crystal	space group	method	result
ordered Hg0.2Zn0.8S	#160	PBEsol	directionally averaged hole effective mass (harmonic mean) 0.440 m_0; Hill-averaged shear modulus GH 28.99 GPa; aggregate Young's modulus Y (VRH) 76.88 GPa; second-order elastic constant C11 115.6 GPa; second-order elastic constant C12 51.28 GPa
HfZr2TiO8	#6	PBEsol	directionally averaged hole effective mass (harmonic mean) 2.801 m_0